Relaxed structures from a DFT study of these cases:
- C on O's site with added H near the interface of amorphous Al2O3 on amorphous InGaZnO4
- C on O's site near the interface of amorphous Al2O3 on amorphous InGaZnO4

They can include metastable forms and reference structures, such as a clean host or a free molecule. Learned potentials proposed many of the starting structures, and made any amorphous part.

A periodic cell (Al52CGa20HIn20O157Zn20, charge +3), relaxed in r2SCAN:
271
Lattice="11 0 0 0 11 0 0 0 25.6374" pbc="T T T"
O 7.516 9.468 0.243
O 0.254 9.866 0.238
Ga 8.263 3.667 0.33
In 2.499 3.862 0.473
Zn 6.894 0.246 0.671
Zn 3.526 0.5 0.669
O 5.687 7.163 0.718
Ga 5.756 5.273 1.018
In 9.368 9.051 0.993
In 3.548 7.449 1.075
O 1.37 7.655 1.147
O 5.861 3.196 1.158
O 8.917 5.218 1.202
In 10.901 6.08 1.151
O 3.857 5.251 1.394
Zn 10.896 2.836 1.587
O 0.379 0.924 1.74
O 3.069 2.147 1.669
O 8.999 2.532 1.659
O 3.339 9.812 1.668
Zn 1.453 9.58 1.802
O 0.912 4.366 2.128
O 5.923 0.352 2.442
O 9.589 7.526 2.464
Ga 5.869 2.187 2.619
O 8.778 10.479 2.551
O 6.262 5.394 2.898
Zn 8.43 5.791 3.036
Ga 10.354 0.224 3.063
O 4.152 7.546 3.104
Zn 4.33 4.746 3.282
Ga 2.831 1.965 3.448
Zn 8.887 2.828 3.55
O 0.402 9.667 3.481
In 4.2 9.764 3.566
O 0.862 6.579 3.695
O 4.561 2.772 3.88
Ga 10.664 7.941 3.896
O 7.123 2.286 3.994
Ga 0.818 4.723 3.994
O 9.813 4.447 4.089
In 7.323 10.786 4.095
Zn 2.656 7.036 4.231
In 5.965 7.116 4.211
O 2.945 0.374 4.348
O 1.56 2.932 4.381
O 6 9.198 4.373
O 10.035 1.224 4.588
O 2.953 5.142 4.55
O 7.952 6.694 4.83
Zn 1.537 10.126 5.031
O 2.86 8.752 5.094
Ga 5.694 2.314 5.41
Zn 0.343 2.217 5.681
O 10.617 8.078 5.711
O 6.417 0.709 5.834
O 8.43 9.946 5.755
O 6.165 4.088 6.058
In 9.309 4.59 6.147
O 0.605 4.855 6.092
O 4.959 6.774 6.093
In 2.658 3.974 6.236
In 8.658 7.966 6.441
C 7.091 4.76 6.541
O 4.197 2.418 6.57
In 9.726 0.249 6.677
O 0.784 10.684 6.718
Zn 0.419 6.643 6.828
In 3.808 8.255 6.901
Zn 2.988 0.875 6.963
O 9.789 2.518 7.051
O 1.595 2.382 7.178
O 4.228 10.318 7.215
H 4.472 5.1 7.414
Zn 6.338 6.415 7.412
O 9.5 6.266 7.534
In 6.555 10.504 7.477
O 1.796 7.737 7.662
O 7.003 8.371 7.747
O 3.801 4.63 7.937
Ga 0.883 9.36 8.024
O 8.421 0.271 8.299
Ga 4.464 2.781 8.496
O 6.179 2.113 8.593
In 8.192 2.378 8.567
O 10.216 9.06 8.687
In 0.286 3.07 8.762
O 3.5 1.165 9.036
O 4.327 8.297 9.015
Ga 4.017 10.21 9.13
Zn 8.599 5.645 9.208
O 6.201 6.03 9.339
O 0.008 1.093 9.389
O 2.112 9.817 9.357
O 9.344 3.89 9.473
Zn 2.369 7.621 9.634
O 5.874 10.389 9.604
In 6.406 8.198 9.839
Zn 1.778 0.627 9.986
O 1.66 3.969 9.975
Ga 10.095 7.986 10.205
O 4.508 3.501 10.282
O 8.402 7.183 10.349
Zn 6.125 1.238 10.442
Ga 4.859 5.32 10.424
O 0.591 6.976 10.418
In 9.554 0.112 10.452
O 8.075 1.599 10.605
O 3.358 6.426 10.745
Ga 2.877 3.101 11.152
O 9.835 9.354 11.436
O 2.216 1.47 11.619
In 1.194 5.377 11.662
In 9.147 2.913 11.82
O 3.434 9.347 11.837
Ga 4.281 7.526 12.019
O 5.953 8.53 11.975
O 5.528 5.961 12.08
Zn 7.606 6.373 12.115
O 5.29 1.205 12.151
O 10.95 3.707 12.257
O 8.135 4.602 12.423
O 10.161 0.996 12.45
O 2.85 4.291 12.517
Zn 4.959 10.357 12.498
Ga 0.956 1.254 12.94
Ga 9.844 8.957 13.245
O 8.329 7.805 13.317
Ga 2.294 9.084 13.307
Zn 4.364 4.899 13.476
O 3.264 7.327 13.503
O 0.567 8.266 13.477
Ga 5.979 2.005 13.632
O 7.858 2.17 13.685
O 0.538 5.638 13.672
O 1.556 10.757 13.82
Ga 6.722 8.489 13.858
O 5.901 3.805 13.955
Al 0.047 4.006 14.095
Al 7.736 4.095 14.076
O 6.239 10.235 14.083
O 0.848 2.422 14.31
Al 0.625 6.99 14.725
O 9.534 10 14.702
In 9.313 1.093 14.846
O 9.405 3.793 14.85
O 7.453 5.621 15.027
O 3.142 9.254 15.063
O 5.716 7.638 15.232
O 5.32 1.477 15.32
O 4.139 5.704 15.338
Al 3.653 7.527 15.332
Al 1.965 10.466 15.576
O 10.204 7.277 15.704
Al 6.16 10.965 15.7
O 3.062 3.403 15.762
O 1.993 6.783 15.759
Al 5.829 5.737 15.851
O 0.666 4.258 16.005
Al 1.395 2.512 16.053
Al 2.458 5.049 16.072
Al 8.619 6.533 16.077
O 7.8 0.352 16.23
Al 9.845 9.02 16.249
O 2.263 1.008 16.269
O 8.149 8.293 16.334
O 0.542 9.676 16.333
Al 4.594 2.781 16.371
O 10.522 1.879 16.486
Al 9.793 3.579 16.68
O 5.749 4.12 16.741
O 5.52 9.772 16.808
Al 6.504 8.25 16.958
O 8.065 2.819 17.249
O 8.911 5.151 17.187
O 3.955 7.677 17.295
O 6.654 6.418 17.367
Al 7.264 4.329 17.629
O 2.766 10.203 17.709
Al 7.878 1.169 17.797
O 2.516 5.201 17.842
O 4.308 1.96 17.893
Al 4.196 9.317 17.873
O 1.536 2.583 18.03
Al 1.045 9.612 18.036
Al 2.654 1.076 18.118
Al 2.716 6.875 18.323
O 10.131 9.107 18.381
O 10.322 3.52 18.487
O 1.363 7.975 18.548
Al 10.88 1.786 18.633
Al 1.156 4.3 18.648
O 6.467 0.544 18.654
O 6.73 8.514 18.731
O 0.855 0.198 18.815
O 9.311 0.815 18.75
O 0.122 5.755 18.859
Al 9.453 5.063 19.188
Al 7.196 6.797 19.162
Al 10.695 7.444 19.226
O 7.45 4.768 19.33
O 8.942 6.859 19.296
Al 5.11 1.542 19.459
Al 9.465 10.28 19.606
O 4.545 9.356 19.654
Al 6.37 9.985 19.805
O 3.342 0.926 19.868
O 3.433 6.741 19.939
O 1.864 4.232 20.347
O 0.435 1.901 20.433
O 5.936 6.405 20.364
O 5.974 2.823 20.453
O 7.993 10.165 20.504
Al 0.959 0.183 20.698
Al 4.822 7.774 20.746
Al 6.14 4.637 20.79
O 5.561 0.374 20.886
O 9.752 4.724 20.913
O 2.086 9.768 20.854
Al 3.757 10.519 20.931
O 0.099 7.489 20.962
O 10.45 10.302 21.032
Al 2.93 5.474 21.059
Al 1.271 2.986 21.473
O 6.175 8.794 21.487
O 4.36 4.588 21.662
Al 6.579 1.676 21.814
Al 0.025 5.793 21.778
Al 1.66 8.162 21.752
O 3.588 8.179 22.027
Al 7.585 9.616 22.134
O 8.254 2.338 22.248
O 1.782 6.258 22.151
O 7.186 4.849 22.297
Al 8.88 4.183 22.374
O 0.964 0.449 22.525
O 2.658 2.449 22.517
O 0.357 3.93 22.62
Al 10.596 10.202 22.838
O 3.854 10.924 22.756
Al 4.112 3.367 22.924
O 6.987 0.101 23.024
O 9.05 9.06 22.988
O 5.583 2.392 23.135
O 9.761 5.919 23.072
Al 2.44 0.828 23.297
O 0.757 8.827 23.268
Al 4.124 7.878 23.648
Al 6.584 5.743 23.701
O 5.023 6.419 23.709
Al 9.259 7.439 23.746
Al 5.336 10.802 23.733
Al 8.673 1.681 23.856
O 9.977 0.496 24.191
O 9.287 3.511 24.245
O 7.57 7.15 24.223
Al 0.066 3.902 24.317
O 5.321 9.105 24.274
O 4.031 3.454 24.706
O 2.812 8.008 24.795
O 2.127 0.492 24.965
Al 5.682 2.604 25.01
Al 1.018 8.338 24.996
O 6.7 4.591 25.091
O 5.174 0.776 25.243
O 7.477 1.924 25.177
O 0.967 5.121 25.198
O 10.251 7.61 25.219
Al 6.516 8.192 25.21
O 0.578 2.542 25.339
Al 0.415 0.698 25.475

A periodic cell (Al52CGa20HIn20O157Zn20, charge +2, net moment 1 μB), relaxed in r2SCAN:
271
Lattice="11 0 0 0 11 0 0 0 25.6374" pbc="T T T"
Ga 8.29 3.714 0.268
O 7.537 9.477 0.269
O 0.29 9.903 0.268
In 2.512 3.894 0.482
Zn 6.87 0.243 0.705
Zn 3.521 0.525 0.694
O 5.69 7.163 0.712
Ga 5.75 5.262 1.024
O 8.942 5.322 1.015
In 9.399 9.102 1.043
In 10.933 6.122 1.1
In 3.555 7.495 1.126
O 5.835 3.189 1.175
O 1.385 7.694 1.163
O 3.868 5.275 1.442
O 8.999 2.649 1.615
Zn 10.908 2.88 1.621
O 3.378 9.791 1.632
O 0.371 0.963 1.735
O 3.042 2.191 1.667
Zn 1.486 9.621 1.862
O 0.906 4.45 2.145
O 5.859 0.326 2.44
O 9.669 7.54 2.476
Ga 5.825 2.162 2.636
O 8.819 10.481 2.621
O 6.354 5.415 2.863
Zn 8.466 5.83 2.856
Ga 10.391 0.274 3.117
O 4.205 7.598 3.147
Zn 4.306 4.793 3.331
Ga 2.761 2.029 3.455
Zn 8.832 2.881 3.518
In 4.372 9.847 3.497
O 0.481 9.731 3.568
O 1.004 6.692 3.829
O 4.528 2.815 3.881
O 9.723 4.605 3.938
Ga 10.723 7.994 3.934
O 7.096 2.166 3.991
Ga 0.804 4.818 4.016
In 6.08 7.152 4.121
O 2.981 0.367 4.157
In 7.462 10.924 4.296
O 9.98 1.481 4.404
O 1.517 3 4.411
O 6.169 9.229 4.383
Zn 2.805 7.126 4.485
O 3.003 5.196 4.667
O 8.032 6.766 4.868
Zn 1.73 10.179 5.086
O 3.152 8.871 5.264
Ga 5.467 2.25 5.47
Zn 0.101 2.34 5.703
O 10.509 8.085 5.731
O 6.208 0.648 5.907
In 9.047 5.096 5.876
O 8.73 10.216 5.865
O 0.416 4.866 6.025
O 5.154 6.778 5.983
H 7.853 2.617 6.058
O 6.266 3.863 6.238
In 2.563 3.996 6.306
C 7.57 3.602 6.442
In 8.494 8.218 6.45
O 3.973 2.308 6.579
Zn 0.272 6.646 6.786
In 4.49 8.504 6.866
O 1.031 10.627 6.852
O 1.411 2.457 7.169
Zn 2.723 0.869 7.337
O 9.787 2.215 7.256
Zn 5.444 5.489 7.319
In 9.915 0.071 7.364
O 9.248 6.426 7.513
O 1.804 7.505 7.604
O 6.761 8.77 7.629
O 4.111 10.411 7.71
O 3.826 4.602 7.934
In 6.273 10.903 7.863
Ga 1.089 9.154 8.007
Ga 4.325 2.846 8.448
O 10.305 9.046 8.532
O 6.011 1.973 8.592
In 8.079 2.463 8.558
O 8.257 0.225 8.66
In 0.189 3.01 8.799
O 4.427 8.041 9.01
Zn 8.403 5.611 9.098
O 6.299 5.785 9.102
O 3.148 1.609 9.224
Zn 2.318 6.882 9.311
O 10.843 0.982 9.455
O 9.3 3.925 9.541
O 2.028 9.73 9.485
Ga 3.886 9.752 9.622
In 6.481 8.143 9.655
O 1.579 4.013 9.94
Zn 1.63 0.512 10.037
O 5.668 10.346 9.996
Ga 10.101 8.017 10.105
O 4.639 3.441 10.329
O 0.494 6.852 10.332
O 8.355 7.242 10.252
Ga 4.964 5.247 10.357
In 9.284 0.217 10.648
Zn 5.883 1.593 10.563
O 7.874 1.812 10.695
O 3.407 6.299 10.694
Ga 2.854 2.996 10.957
O 9.838 9.371 11.375
O 2.066 1.463 11.602
In 9.097 3.084 11.747
In 1.16 5.298 11.656
O 3.557 9.339 11.666
Ga 4.343 7.461 11.933
O 5.571 5.919 11.988
O 6.036 8.422 12.007
Zn 7.612 6.472 12.071
O 5.183 1.23 12.274
O 10.928 3.661 12.302
Zn 5.257 10.315 12.26
O 2.839 4.176 12.404
O 10.044 1.024 12.544
O 8.141 4.721 12.481
Ga 0.882 1.275 12.943
Ga 9.888 8.968 13.197
Ga 2.37 9.121 13.205
O 8.388 7.811 13.329
Zn 4.303 4.811 13.403
O 3.308 7.391 13.415
O 0.618 8.275 13.4
Ga 5.95 2.035 13.694
O 7.817 2.234 13.738
O 0.568 5.621 13.662
O 1.56 10.75 13.754
Ga 6.764 8.474 13.876
O 5.874 3.847 13.975
Al 0.035 4.007 14.13
Al 7.722 4.123 14.093
O 6.334 10.237 14.063
O 0.799 2.4 14.345
Al 0.654 7.015 14.662
O 9.566 10.003 14.671
In 9.304 1.11 14.811
O 9.396 3.838 14.878
O 3.158 9.273 15.006
O 7.446 5.636 15.053
O 5.723 7.638 15.233
O 4.13 5.713 15.268
Al 3.668 7.545 15.28
O 5.335 1.474 15.375
Al 1.961 10.47 15.513
O 2.012 6.804 15.703
O 10.235 7.288 15.654
Al 6.195 10.956 15.682
O 3.062 3.406 15.757
Al 5.807 5.739 15.834
O 0.68 4.271 15.997
Al 2.461 5.065 16.043
Al 8.662 6.53 16.041
Al 1.389 2.516 16.065
O 7.827 0.358 16.233
Al 9.862 9.025 16.208
O 2.243 0.996 16.259
O 8.17 8.275 16.328
O 0.561 9.674 16.311
Al 4.587 2.785 16.39
O 10.5 1.894 16.507
Al 9.763 3.584 16.697
O 5.725 4.137 16.75
O 5.546 9.767 16.791
Al 6.52 8.237 16.955
O 8.915 5.181 17.198
O 8.043 2.852 17.264
O 3.956 7.69 17.269
O 6.622 6.411 17.387
Al 7.246 4.379 17.63
O 2.785 10.209 17.717
Al 7.88 1.189 17.794
O 2.514 5.226 17.815
O 4.288 1.971 17.909
Al 4.217 9.324 17.86
O 1.538 2.595 18.019
Al 1.06 9.622 18.017
Al 2.646 1.069 18.117
Al 2.73 6.892 18.313
O 10.147 9.123 18.379
O 10.323 3.539 18.491
O 1.372 7.984 18.536
O 6.466 0.557 18.648
Al 10.878 1.8 18.621
Al 1.162 4.318 18.635
O 6.745 8.524 18.725
O 0.864 0.211 18.799
O 9.31 0.834 18.757
O 0.127 5.77 18.865
Al 9.457 5.082 19.197
Al 7.202 6.809 19.169
Al 10.705 7.463 19.23
O 7.456 4.786 19.338
O 8.949 6.876 19.31
Al 5.105 1.55 19.462
O 4.558 9.363 19.648
Al 9.476 10.296 19.603
Al 6.379 9.995 19.802
O 3.334 0.929 19.878
O 3.448 6.754 19.929
O 1.886 4.242 20.327
O 0.45 1.918 20.42
O 5.944 6.42 20.375
O 5.972 2.834 20.451
O 8.003 10.177 20.5
Al 0.977 0.199 20.689
Al 6.144 4.649 20.794
Al 4.831 7.787 20.751
O 2.092 9.773 20.847
O 5.563 0.383 20.882
O 9.756 4.738 20.923
Al 3.763 10.52 20.935
Al 2.94 5.489 21.049
O 0.108 7.507 20.966
O 10.463 10.326 21.028
Al 1.293 3 21.46
O 6.187 8.809 21.48
O 4.367 4.601 21.656
Al 6.575 1.685 21.814
Al 0.035 5.809 21.789
Al 1.669 8.179 21.76
O 3.602 8.198 22.032
O 1.797 6.278 22.14
Al 7.596 9.628 22.132
O 8.251 2.336 22.233
O 7.192 4.857 22.3
Al 8.877 4.179 22.371
O 0.983 0.473 22.512
O 2.677 2.465 22.51
O 0.396 3.959 22.608
Al 10.612 10.228 22.837
O 3.863 10.932 22.759
Al 4.122 3.389 22.93
O 6.991 0.111 23.022
O 9.063 9.075 22.981
O 5.585 2.404 23.136
O 9.783 5.945 23.087
Al 2.454 0.849 23.298
O 0.781 8.863 23.274
Al 6.59 5.757 23.704
O 5.029 6.425 23.687
Al 4.135 7.888 23.66
Al 5.343 10.811 23.744
Al 8.668 1.674 23.847
Al 9.272 7.463 23.762
O 9.991 0.509 24.183
O 9.3 3.519 24.192
O 7.579 7.163 24.223
Al 0.084 3.922 24.304
O 5.343 9.111 24.278
O 4.042 3.484 24.709
O 2.827 8.018 24.807
O 2.136 0.532 24.966
Al 5.69 2.615 25.022
Al 1.044 8.393 25.015
O 6.685 4.586 25.084
O 5.172 0.789 25.244
O 7.479 1.933 25.166
O 1.005 5.138 25.174
O 10.273 7.671 25.219
Al 6.537 8.205 25.227
O 0.57 2.575 25.345
Al 0.427 0.733 25.498

A periodic cell (Al52CGa20HIn20O157Zn20, charge +1, net moment 2 μB), relaxed in r2SCAN:
271
Lattice="11 0 0 0 11 0 0 0 25.6374" pbc="T T T"
O 7.57 9.48 0.228
O 0.273 9.919 0.245
Ga 8.296 3.746 0.311
In 2.574 3.953 0.479
Zn 6.942 0.255 0.671
Zn 3.546 0.543 0.661
O 5.72 7.189 0.685
Ga 5.695 5.301 1.074
O 8.963 5.319 1.112
In 3.575 7.51 1.075
O 1.384 7.718 1.136
In 9.405 9.084 1.054
O 5.855 3.236 1.176
In 10.939 6.146 1.152
O 3.84 5.384 1.321
O 3.101 2.212 1.634
O 9.07 2.662 1.627
Zn 10.976 2.899 1.63
O 3.338 9.823 1.588
O 0.414 0.979 1.74
Zn 1.462 9.639 1.839
O 0.909 4.481 2.184
O 5.833 0.299 2.357
O 8.787 10.609 2.46
Ga 5.782 2.127 2.572
O 9.626 7.537 2.555
O 6.388 5.546 2.893
Zn 8.455 5.788 2.969
Ga 10.362 0.313 3.073
O 4.285 7.708 3.081
Ga 2.832 2.031 3.42
Zn 8.827 2.882 3.517
O 0.385 9.734 3.494
In 4.261 9.888 3.479
O 1.058 6.731 3.738
O 7.121 2.122 3.859
O 4.587 2.703 3.902
Zn 4.976 4.697 3.97
Ga 1.336 4.884 3.959
Ga 10.731 7.988 3.977
In 7.374 10.924 4.118
O 2.906 0.376 4.155
In 6.038 7.348 4.245
O 9.294 4.54 4.323
Zn 2.89 7.121 4.295
O 1.629 3.008 4.362
O 10.09 1.469 4.485
O 6.016 9.402 4.455
O 3.198 5.179 4.558
Zn 1.587 10.214 5.016
O 7.879 6.889 5.069
O 2.933 8.858 5.114
Ga 5.714 2.393 5.498
O 8.755 10.046 5.468
Zn 0.064 2.969 5.627
O 6.146 4.231 5.635
O 10.627 8.111 5.785
O 0.825 4.884 5.882
O 6.61 0.88 5.952
In 8.218 4.999 6.028
O 4.952 6.878 6.032
In 2.756 3.976 6.325
In 9.764 0.523 6.469
O 4.137 2.286 6.58
In 8.655 8.237 6.608
Zn 0.301 6.52 6.706
O 0.805 10.728 6.721
In 3.822 8.332 6.934
O 9.68 2.615 7.023
Zn 2.715 0.898 7.09
O 1.455 2.474 7.135
Zn 5.454 5.503 7.27
O 4.125 10.406 7.316
O 9.423 6.247 7.388
O 1.726 7.674 7.601
In 6.339 10.79 7.657
O 7.009 8.777 7.79
Ga 0.779 9.277 7.887
O 3.929 4.481 7.981
C 7.255 4.51 8.071
O 8.45 0.332 8.153
In 8.157 2.423 8.548
Ga 4.389 2.686 8.523
O 6.084 1.859 8.628
O 10.094 9.012 8.634
In 0.295 3.008 8.796
H 6.552 4.137 8.816
O 4.17 8.331 9.046
O 3.307 1.162 9.12
Zn 8.792 5.517 9.098
O 5.784 6.152 9.168
Ga 3.856 10.217 9.233
O 1.922 9.744 9.339
O 10.939 1.085 9.516
O 9.482 3.773 9.639
Zn 2.22 7.588 9.568
In 6.293 8.152 9.664
O 5.692 10.386 9.79
O 1.711 3.873 10.006
In 9.371 10.888 10.023
Zn 1.628 0.483 10.134
O 8.307 7.052 10.224
Ga 9.984 7.898 10.169
O 4.545 3.417 10.332
Ga 4.629 5.284 10.326
O 0.445 6.85 10.334
Zn 6.108 1.242 10.544
O 8.076 1.487 10.58
O 3.166 6.416 10.761
Ga 2.905 2.972 11.182
O 9.777 9.35 11.331
In 1.206 5.295 11.603
O 2.182 1.379 11.695
In 9.183 2.8 11.79
O 3.393 9.37 11.802
Ga 4.227 7.521 11.949
O 5.908 8.485 11.936
O 5.44 5.93 11.951
Zn 7.533 6.28 11.983
O 5.215 1.228 12.217
O 10.957 3.655 12.262
O 8.133 4.533 12.374
Zn 4.997 10.331 12.407
O 2.877 4.226 12.498
O 10.125 1.022 12.751
Ga 0.945 1.252 13.041
Ga 9.814 8.938 13.144
O 8.31 7.754 13.208
Ga 2.303 9.114 13.312
Zn 4.365 4.907 13.425
O 0.564 8.267 13.402
O 3.285 7.356 13.489
O 0.605 5.607 13.631
Ga 5.939 2.041 13.666
O 7.802 2.177 13.718
Ga 6.703 8.443 13.765
O 1.549 10.742 13.9
O 5.891 3.846 13.982
Al 7.761 4.07 14.041
O 6.254 10.198 14.046
Al 0.076 3.991 14.066
O 1.005 2.505 14.328
Al 0.662 6.981 14.644
O 9.507 9.928 14.635
In 9.319 1.058 14.791
O 9.44 3.794 14.828
O 7.481 5.593 15.014
O 3.154 9.243 15.081
O 5.751 7.616 15.209
O 4.148 5.703 15.324
Al 3.672 7.517 15.314
O 5.326 1.459 15.35
O 10.227 7.24 15.614
Al 1.984 10.443 15.641
O 2 6.786 15.727
Al 6.185 10.936 15.657
O 3.087 3.412 15.818
Al 5.846 5.699 15.819
Al 8.658 6.495 16.04
Al 1.426 2.525 16.075
O 0.676 4.271 16.057
Al 2.467 5.059 16.074
Al 9.859 8.975 16.122
O 7.824 0.322 16.208
O 2.273 1.006 16.3
Al 4.609 2.766 16.4
O 8.2 8.244 16.357
O 0.514 9.662 16.359
O 10.546 1.873 16.461
Al 9.826 3.573 16.658
O 5.765 4.103 16.752
O 5.545 9.755 16.785
Al 6.529 8.225 16.929
O 8.085 2.806 17.232
O 8.934 5.144 17.18
O 3.975 7.669 17.285
O 6.656 6.396 17.357
Al 7.29 4.319 17.618
O 2.757 10.172 17.692
Al 7.902 1.151 17.769
O 2.53 5.218 17.846
Al 4.213 9.313 17.849
O 4.314 1.945 17.919
O 1.551 2.587 18.05
Al 2.654 1.064 18.138
Al 1.018 9.592 18.07
Al 2.747 6.882 18.33
O 10.327 3.516 18.488
O 10.184 9.097 18.497
O 6.492 0.536 18.643
Al 10.894 1.792 18.631
Al 1.165 4.311 18.635
O 1.386 7.957 18.561
O 9.332 0.809 18.742
O 6.75 8.507 18.71
O 0.882 0.209 18.821
O 0.126 5.753 18.876
Al 7.211 6.791 19.141
Al 9.466 5.052 19.204
O 7.475 4.747 19.325
O 8.951 6.842 19.316
Al 10.705 7.442 19.258
Al 5.13 1.524 19.467
O 4.562 9.352 19.635
Al 9.484 10.293 19.635
Al 6.39 9.975 19.79
O 3.35 0.902 19.882
O 3.467 6.745 19.943
O 1.882 4.249 20.341
O 5.959 6.397 20.348
O 0.451 1.92 20.438
O 5.996 2.812 20.452
O 8.003 10.174 20.506
Al 0.979 0.203 20.708
Al 4.851 7.77 20.743
Al 6.162 4.633 20.784
O 2.081 9.768 20.849
O 5.578 0.362 20.879
O 9.775 4.719 20.935
Al 3.768 10.488 20.942
O 0.113 7.488 20.989
Al 2.954 5.481 21.056
O 10.456 10.356 21.063
Al 1.298 3.004 21.471
O 6.204 8.786 21.466
O 4.385 4.585 21.638
Al 6.603 1.668 21.816
Al 0.058 5.794 21.803
Al 1.67 8.179 21.766
O 3.618 8.236 22.012
Al 7.597 9.622 22.135
O 8.271 2.348 22.249
O 1.825 6.284 22.153
O 7.195 4.862 22.3
Al 8.88 4.199 22.385
O 0.997 0.475 22.525
O 2.694 2.462 22.497
O 0.431 3.975 22.634
O 3.873 10.938 22.759
Al 4.146 3.375 22.912
Al 10.612 10.243 22.859
O 6.995 0.109 23.012
O 9.066 9.084 22.99
O 5.616 2.406 23.127
O 9.794 5.946 23.089
Al 2.469 0.857 23.298
O 0.769 8.861 23.274
O 5.032 6.443 23.639
Al 4.147 7.911 23.639
Al 6.587 5.76 23.709
Al 5.354 10.831 23.742
Al 9.282 7.468 23.76
Al 8.704 1.723 23.868
O 10.003 0.536 24.185
O 9.313 3.547 24.212
O 7.586 7.166 24.199
Al 0.099 3.942 24.327
O 5.359 9.127 24.261
O 4.063 3.482 24.682
O 2.829 8.051 24.773
O 2.143 0.54 24.96
Al 5.717 2.653 25.016
Al 1.045 8.401 25.011
O 6.699 4.608 25.098
O 5.201 0.817 25.231
O 7.507 1.957 25.184
O 0.996 5.156 25.213
O 10.264 7.667 25.234
Al 6.557 8.217 25.205
O 0.585 2.587 25.349
Al 0.439 0.75 25.496
